Computed values

optB88-vdW//rev-vdW-DF2 predicts that SiH$_{2}$I$_{2}$ on the mixed cobalt/silicon-terminated CoSi$_{2}$ (110) surface (remark: the same calculation in rev-vdW-DF2 missed its lab check on binding energies) has a Gibbs free energy change on adsorption (harmonic) at 200 °C and 10 Pa of 0.29 eV, a Gibbs free energy change on adsorption (harmonic) at 300 °C and 10 Pa of 0.55 eV and a Gibbs free energy change on adsorption (harmonic) at 400 °C and 10 Pa of 0.80 eV.
r2SCAN+rVV10//rev-vdW-DF2 predicts that surface-bound TaF$_{3}$ on aluminum-terminated Al$_{3}$Ta(110) (remark: the same calculation in rev-vdW-DF2 missed its lab check on binding energies) has a Gibbs free energy change on adsorption (harmonic) at 200 °C and 10 Pa of -2.28 eV, a Gibbs free energy change on adsorption (harmonic) at 300 °C and 10 Pa of -2.01 eV and a Gibbs free energy change on adsorption (harmonic) at 400 °C and 10 Pa of -1.74 eV.
optB88-vdW//rev-vdW-DF2 predicts that AlCl2I/RhAl(110) with mixed Al/Rh termination (remark: the same calculation in rev-vdW-DF2 missed its lab check on binding energies; a pose with a barely broken bond is lower; some starts fell apart, so it may be short-lived) has a Gibbs free energy change on adsorption (harmonic) at 200 °C and 10 Pa of -1.06 eV, a Gibbs free energy change on adsorption (harmonic) at 300 °C and 10 Pa of -0.80 eV and a Gibbs free energy change on adsorption (harmonic) at 400 °C and 10 Pa of -0.55 eV.
optB88-vdW//rev-vdW-DF2 gives Cl* on Al/Ir-terminated IrAl(110) (remark: the same calculation in rev-vdW-DF2 missed its lab check on binding energies) a Gibbs free energy change on adsorption (harmonic) at 200 °C and 10 Pa of -2.29 eV, a Gibbs free energy change on adsorption (harmonic) at 300 °C and 10 Pa of -2.09 eV and a Gibbs free energy change on adsorption (harmonic) at 400 °C and 10 Pa of -1.89 eV.
optB88-vdW//rev-vdW-DF2 gives adsorbed MoCl$_{3}$ on the Mo–Si-terminated t-MoSi$_{2}$(110) surface (t = tetragonal) (remark: the same calculation in rev-vdW-DF2 missed its lab check on binding energies) a Gibbs free energy change on adsorption (harmonic) at 200 °C and 10 Pa of -3.30 eV, a Gibbs free energy change on adsorption (harmonic) at 300 °C and 10 Pa of -3.01 eV and a Gibbs free energy change on adsorption (harmonic) at 400 °C and 10 Pa of -2.73 eV.
optB88-vdW//rev-vdW-DF2 predicts that AlF adsorbed on the Mo(111) surface (remark: the same calculation in rev-vdW-DF2 missed its lab check on binding energies) has a Gibbs free energy change on adsorption (harmonic) at 200 °C and 10 Pa of -1.77 eV, a Gibbs free energy change on adsorption (harmonic) at 300 °C and 10 Pa of -1.53 eV and a Gibbs free energy change on adsorption (harmonic) at 400 °C and 10 Pa of -1.29 eV.
optB88-vdW//rev-vdW-DF2 predicts that SiO adsorbed on the Ru(0001) surface (remark: the same calculation in rev-vdW-DF2 missed its lab check on binding energies) has a Gibbs free energy change on adsorption (harmonic) at 200 °C and 10 Pa of -1.46 eV, a Gibbs free energy change on adsorption (harmonic) at 300 °C and 10 Pa of -1.21 eV and a Gibbs free energy change on adsorption (harmonic) at 400 °C and 10 Pa of -0.97 eV.
rev-vdW-DF2 gives HBr adsorbed on Si-terminated ZrSi2(021) (axes c < a < b) (remark: this method missed its lab check on binding energies; some starts fell apart, so it may be short-lived) a Gibbs free energy change on adsorption (harmonic) at 200 °C and 10 Pa of 0.73 eV, a Gibbs free energy change on adsorption (harmonic) at 300 °C and 10 Pa of 0.94 eV and a Gibbs free energy change on adsorption (harmonic) at 400 °C and 10 Pa of 1.15 eV.
RPBE//rev-vdW-DF2 predicts that TiCl4 adsorbed on Al-terminated γ-TiAl(110) (remark: the same calculation in rev-vdW-DF2 missed its lab check on binding energies) has a Gibbs free energy change on adsorption (harmonic) at 200 °C and 10 Pa of 0.08 eV, a Gibbs free energy change on adsorption (harmonic) at 300 °C and 10 Pa of 0.34 eV and a Gibbs free energy change on adsorption (harmonic) at 400 °C and 10 Pa of 0.61 eV.
RPBE//rev-vdW-DF2 predicts that H2 adsorbed on Si/Ti-terminated C54-TiSi2(131) (axes a < b < c) (remark: the same calculation in rev-vdW-DF2 missed its lab check on binding energies) has a Gibbs free energy change on adsorption (harmonic) at 200 °C and 10 Pa of 0.74 eV, a Gibbs free energy change on adsorption (harmonic) at 300 °C and 10 Pa of 0.92 eV and a Gibbs free energy change on adsorption (harmonic) at 400 °C and 10 Pa of 1.10 eV.
r2SCAN+rVV10//rev-vdW-DF2 predicts that RhCl3* on Rh(111) (remark: the same calculation in rev-vdW-DF2 missed its lab check on binding energies; some starts fell apart, so it may be short-lived; the slab's lower magnetic state isn't used) has a Gibbs free energy change on adsorption (harmonic) at 200 °C and 10 Pa of -3.94 eV, a Gibbs free energy change on adsorption (harmonic) at 300 °C and 10 Pa of -3.66 eV and a Gibbs free energy change on adsorption (harmonic) at 400 °C and 10 Pa of -3.39 eV.
RPBE//rev-vdW-DF2 predicts that SiO adsorbed on Al-terminated θ-CuAl2(001) (remark: the same calculation in rev-vdW-DF2 missed its lab check on binding energies) has a Gibbs free energy change on adsorption (harmonic) at 200 °C and 10 Pa of -0.93 eV, a Gibbs free energy change on adsorption (harmonic) at 300 °C and 10 Pa of -0.68 eV and a Gibbs free energy change on adsorption (harmonic) at 400 °C and 10 Pa of -0.43 eV.
optB88-vdW//rev-vdW-DF2 predicts that SiI3OC(CH3)(CHC(CH3)(O)) adsorbed on Ru/Si-terminated CsCl-type RuSi(110) (remark: the same calculation in rev-vdW-DF2 missed its lab check on binding energies; a lower, chelated state may have been missed) has a Gibbs free energy change on adsorption (harmonic) at 200 °C and 10 Pa of -0.14 eV, a Gibbs free energy change on adsorption (harmonic) at 300 °C and 10 Pa of 0.19 eV and a Gibbs free energy change on adsorption (harmonic) at 400 °C and 10 Pa of 0.53 eV.
rev-vdW-DF2 predicts that surface-bound CH$_{2}$CNH on silicon-terminated NiSi$_{2}$(111) (remark: this method missed its lab check on binding energies) has a Gibbs free energy change on adsorption (harmonic) at 200 °C and 10 Pa of -0.58 eV, a Gibbs free energy change on adsorption (harmonic) at 300 °C and 10 Pa of -0.29 eV and a Gibbs free energy change on adsorption (harmonic) at 400 °C and 10 Pa of 0.00 eV.
rev-vdW-DF2 predicts that SiF$_{3}$I on the Si-terminated PtSi(011) surface (axes b < a < c) (remark: this method missed its lab check on binding energies) has a Gibbs free energy change on adsorption (harmonic) at 200 °C and 10 Pa of 0.89 eV, a Gibbs free energy change on adsorption (harmonic) at 300 °C and 10 Pa of 1.13 eV and a Gibbs free energy change on adsorption (harmonic) at 400 °C and 10 Pa of 1.37 eV.
r2SCAN+rVV10//rev-vdW-DF2 gives CH$_{2}$F$_{2}$ adsorbed on the Ir(211) surface (remark: the same calculation in rev-vdW-DF2 missed its lab check on binding energies) a Gibbs free energy change on adsorption (harmonic) at 200 °C and 10 Pa of 0.65 eV, a Gibbs free energy change on adsorption (harmonic) at 300 °C and 10 Pa of 0.86 eV and a Gibbs free energy change on adsorption (harmonic) at 400 °C and 10 Pa of 1.07 eV.
RPBE//rev-vdW-DF2 predicts that WOCl$_{4}$ adsorbed on Si-terminated t-WSi$_{2}$(112) (remark: the same calculation in rev-vdW-DF2 missed its lab check on binding energies; some starts fell apart, so it may be short-lived) has a Gibbs free energy change on adsorption (harmonic) at 200 °C and 10 Pa of 0.54 eV, a Gibbs free energy change on adsorption (harmonic) at 300 °C and 10 Pa of 0.82 eV and a Gibbs free energy change on adsorption (harmonic) at 400 °C and 10 Pa of 1.09 eV.
rev-vdW-DF2 predicts that cyclo[CH(SiI3)CHCHCHCH] adsorbed on Ni/Si-terminated NiSi(010) (axes b < a < c) (remark: this method missed its lab check on binding energies) has a Gibbs free energy change on adsorption (harmonic) at 200 °C and 10 Pa of -0.94 eV, a Gibbs free energy change on adsorption (harmonic) at 300 °C and 10 Pa of -0.61 eV and a Gibbs free energy change on adsorption (harmonic) at 400 °C and 10 Pa of -0.27 eV.
optB88-vdW//rev-vdW-DF2 predicts that BH2N(C(CH3)(NCH3))(CH3) adsorbed on Ni(111) (remark: the same calculation in rev-vdW-DF2 missed its lab check on binding energies) has a Gibbs free energy change on adsorption (harmonic) at 200 °C and 10 Pa of -0.78 eV, a Gibbs free energy change on adsorption (harmonic) at 300 °C and 10 Pa of -0.46 eV and a Gibbs free energy change on adsorption (harmonic) at 400 °C and 10 Pa of -0.14 eV.
rev-vdW-DF2 gives Cu(P(CH3)3)(acac) adsorbed on Cu(111) (acac: acetylacetonate) (remark: this method missed its lab check on binding energies) a Gibbs free energy change on adsorption (harmonic) at 200 °C and 10 Pa of -0.40 eV, a Gibbs free energy change on adsorption (harmonic) at 300 °C and 10 Pa of -0.11 eV and a Gibbs free energy change on adsorption (harmonic) at 400 °C and 10 Pa of 0.17 eV.
RPBE//rev-vdW-DF2 predicts that Al(N(CH$_{3}$)$_{2}$)2Br on Al-terminated Al$_{3}$Ti(110) (remark: the same calculation in rev-vdW-DF2 missed its lab check on binding energies) has a Gibbs free energy change on adsorption (harmonic) at 200 °C and 10 Pa of 0.27 eV, a Gibbs free energy change on adsorption (harmonic) at 300 °C and 10 Pa of 0.59 eV and a Gibbs free energy change on adsorption (harmonic) at 400 °C and 10 Pa of 0.91 eV.
optB88-vdW//rev-vdW-DF2 predicts that MoCl3 adsorbed on Mo/N-terminated β-Mo2N(001) (remark: the same calculation in rev-vdW-DF2 missed its lab check on binding energies; some starts fell apart, so it may be short-lived) has a Gibbs free energy change on adsorption (harmonic) at 200 °C and 10 Pa of -3.81 eV, a Gibbs free energy change on adsorption (harmonic) at 300 °C and 10 Pa of -3.52 eV and a Gibbs free energy change on adsorption (harmonic) at 400 °C and 10 Pa of -3.22 eV.
rev-vdW-DF2 gives HI adsorbed on Si-terminated TaSi2(10-12) (remark: this method missed its lab check on binding energies) a Gibbs free energy change on adsorption (harmonic) at 200 °C and 10 Pa of 0.71 eV, a Gibbs free energy change on adsorption (harmonic) at 300 °C and 10 Pa of 0.92 eV and a Gibbs free energy change on adsorption (harmonic) at 400 °C and 10 Pa of 1.14 eV.
rev-vdW-DF2 gives Al(EtCp)(CH3)2 adsorbed on Al/Co-terminated CoAl(110) (remark: this method missed its lab check on binding energies; some starts fell apart, so it may be short-lived) a Gibbs free energy change on adsorption (harmonic) at 200 °C and 10 Pa of -1.03 eV, a Gibbs free energy change on adsorption (harmonic) at 300 °C and 10 Pa of -0.68 eV and a Gibbs free energy change on adsorption (harmonic) at 400 °C and 10 Pa of -0.34 eV.